Ni(CH3CH(CH2)NC(CH3)NCH(CH3)CH3)(iPr-amd) adsorbed on Al/Ni-terminated NiAl(110), iPr-amd: N,N'-diisopropylacetamidinate by optB88-vdW//rev-vdW-DF2 (remark: the same calculation in rev-vdW-DF2 missed its lab check) -> formation energy (against Ni(s), CH4(g), NH3(g) and H2(g)) 11.85 eV
gaseous Ru(MeCp)H⁻, doublet, anion of: hydrido(methylcyclopentadienyl)ruthenium by PBE0-D3(BJ)//ωB97X-D3(BJ) (remark: a ground state's spin is unsure) -> electronic energy of the quartet relative to the doublet 0.12 eV
vacancy on the hcp Ru(10-12) surface, lowest-energy termination, no surface reconstruction by r2SCAN (remark: this method missed its lab check on pure metals' adatoms; uses lower magnetic states in which it wasn't relaxed) -> migration barrier (along [010]) 1.14 eV, activation energy of diffusion, formation plus migration (along [010]) 1.99 eV, migration barrier (across [010]) 2.15 eV, activation energy of diffusion, formation plus migration (across [010]) 3.00 eV
all-amorphous Al₂O₃-on-InGaZnO₄ stack, O atom (bonded to 1 Ga at 1.85 Å and 2 Zn at 1.90 to 1.95 Å; 4.6 Å from the defect's centre; 1.7 Å into the amorphous InGaZnO4 from the interface) at an O vacancy with added N (charge -1; 2.5 Å into the amorphous InGaZnO4 from the interface) in a stack by r2SCAN ΔSCF on HSE06 geometries (remark: atoms' shifts narrowly missed their lab check; one small model of the interface; includes a wider rearrangement of the stack) -> core-level O 1s binding-energy shift (relative to the mean line inside the amorphous InGaZnO4 without the defect) -0.69 eV
an isolated pair of neutral Se and Te atoms, lowest electronic state found, head-on collision, by centre-of-mass energy by scalar-relativistic ωB97M-V (remark: not checked against measurements) -> distance of closest approach (at 1 eV) 1.892 Å, distance of closest approach (at 3 eV) 1.824 Å, distance of closest approach (at 10 eV) 1.671 Å, distance of closest approach (at 30 eV) 1.460 Å, distance of closest approach (at 100 eV) 1.173 Å, distance of closest approach (at 300 eV) 0.919 Å
Σ5 (310)[001] symmetric tilt grain boundary in rutile SnO2 by r2SCAN (remark: from thin grains and few k-points, so it can be tenths of an eV off) -> computed band gap 1.68 eV
W/W₂C/W via interface, bcc (110) on both sides, with ≈10 Å of melt-quenched W₂C, minimum-energy sample out of 3 small ones, bottom layer first, close-packed directions ∥ by r2SCAN + Landauer transport (remark: this method missed its lab check on sharp joins of pure metals; a learned potential made the glass; the film has reacted with the leads) -> specific resistance 3.07 fΩ m², mean electron reflection probability 71.1 %, Landauer conductance per area 0.2315 ×10¹⁵ S/m²
Si-terminated HfSi(210) (unit cell with b < c < a) with an adsorbed layer of CHC, lateral cell area: 1.07 nm² by optB88-vdW//rev-vdW-DF2 (remark: not checked against measurements) -> mean formation energy per adsorbate (6.5 per nm², against CH4(g) and H2(g)) 3.15 eV, mean formation energy per adsorbate (7.5 per nm², against CH4(g) and H2(g)) 3.23 eV, mean formation energy per adsorbate (8.4 per nm², against CH4(g) and H2(g)) 3.40 eV
Si–O bond cleavage in Si(OSiH₃)₃-OH (a cluster model of SiO₂) by aqueous NH₂OH attacking through its O atom, 3 extra explicit H2O, [etchant] = 1 M, associative pathway by ωB97M-V/C-PCM//B3LYP-D4 (remark: this method missed its lab check; in ωB97M-V/SMD it lies below a neighboring minimum, so is no barrier from that side) -> Gibbs energy of the second transition state relative to the separated reactants (H transfer, 25 °C) 74.5 kJ/mol
the reaction AlF* + H* → Al* + HF* on Rh(211) by harmonic transition-state theory on optB88-vdW//rev-vdW-DF2 (remark: the same calculation in rev-vdW-DF2 missed its lab check on barriers) -> log10 of the forward rate constant in s⁻¹ (200 °C, per site at unit coverages) -7.8, log10 of the forward rate constant in s⁻¹ (300 °C, per site at unit coverages) -4.1, log10 of the forward rate constant in s⁻¹ (400 °C, per site at unit coverages) -1.5, log10 of the backward rate constant in s⁻¹ (300 °C, per site at unit coverages) 12.5
amorphous InGaZnO4 of low density (5.24 g/cm³), Zn atom (bonded to 4 O at 1.90 to 2.23 Å), defect-free, quenched sample 4 by HSE06 on r2SCAN geometries (remark: such values missed their lab check; a learned potential made the glass) -> quadrupole coupling C_Q of ⁶⁷Zn 35.0 MHz
the gas-phase abstraction PtF6 + SiH3 → PtF5 + SiH3F by r2SCAN-D4//ωB97X-D3(BJ) (remark: the same calculation in ωB97M-V missed its lab check on transition metals' reaction enthalpies; strong spin-orbit coupling is left out) -> reaction enthalpy at 298 K -349.2 kJ/mol
isolated neutral Ta–Re atom pair, lowest-lying state found, central collision (b = 0), energy in the centre-of-mass frame by scalar-relativistic PBE0 (remark: not checked against measurements; lacks spin-orbit coupling, which matters here) -> distance of closest approach (at 1 eV) 1.692 Å, distance of closest approach (at 3 eV) 1.648 Å, distance of closest approach (at 10 eV) 1.543 Å, distance of closest approach (at 30 eV) 1.393 Å, distance of closest approach (at 100 eV) 1.184 Å
monoclinic zirconium(IV) oxide (P2₁/c), Ru_Zr defect by DD-RSH-CAM (remark: less sure for a partly filled d or f shell) -> transition level above valence band (+1/0) 2.43 eV, transition level below conduction band (+1/0) 3.86 eV, transition level above valence band (0/-1) 3.25 eV, transition level below conduction band (0/-1) 3.04 eV, transition level above valence band (-1/-2) 4.62 eV, transition level below conduction band (-1/-2) 1.67 eV
reaction HfF₃(OH)(g) + e⁻ → HfF₂(OH)⁺(g) + F(g) + 2e⁻ by CCSD(T)//ωB97X-D3(BJ) (remark: not checked against measurements) -> thermochemical threshold energy at 0 K 14.41 eV
the gas-phase reaction AuMe3(PMe3) + HF → AuMe2F(PMe3) + CH4 by ωB97M-V//PBE0-D3(BJ) (remark: not checked against measurements; the barrier from the reactants' complex may be much higher) -> activation enthalpy at 298 K (one step, from separated reactants) 58.2 kJ/mol, Gibbs energy of activation at 298 K and 1 bar (one step, from separated reactants) 100 kJ/mol, Gibbs energy of activation at 500 K and 1 bar (one step, from separated reactants) 129 kJ/mol, Gibbs energy of activation at 700 K and 1 bar (one step, from separated reactants) 159 kJ/mol